{"formula": "tungsten disilicide", "sg": "I4/mmm", "case": "random distribution of interstitial oxygen, 5.8 defects per 100 lattice sites", "xc": "PBEsol", "typical distance from O to the nearest O [Å]": 3.91, "typical distance from O to the nearest W [Å]": 2.07, "typical distance from O to the nearest Si [Å]": 1.79, "typical distance from W to the nearest W [Å]": 3.14, "typical distance from W to the nearest Si [Å]": 2.54, "typical distance from Si to the nearest Si [Å]": 2.57}
{"formula": "W₈₀O₂₀ with an amorphous structure", "case": "melt-quench model", "xc": "PBEsol", "remark": "a learned potential made the glass", "typical distance from O to the nearest O [Å]": 2.47, "typical distance from O to the nearest W [Å]": 2.00, "typical distance from W to the nearest W [Å]": 2.59}
{"formula": "nickel disilicide", "sg": "Fm3̄m", "case": "random distribution of interstitial oxygen, 5.8 defects per 100 lattice sites", "xc": "PBEsol", "remark": "not fully relaxed", "typical distance from O to the nearest O [Å]": 3.31, "typical distance from O to the nearest Ni [Å]": 1.92, "typical distance from O to the nearest Si [Å]": 1.69, "typical distance from Ni to the nearest Ni [Å]": 3.67, "typical distance from Ni to the nearest Si [Å]": 2.28, "typical distance from Si to the nearest Si [Å]": 2.57}
{"formula": "ruthenium", "sg": "P6₃/mmc", "case": "random distribution of interstitial oxygen, 12.0 defects per 100 lattice sites", "xc": "PBEsol", "typical distance from O to the nearest O [Å]": 2.62, "typical distance from O to the nearest Ru [Å]": 1.92, "typical distance from Ru to the nearest Ru [Å]": 2.53}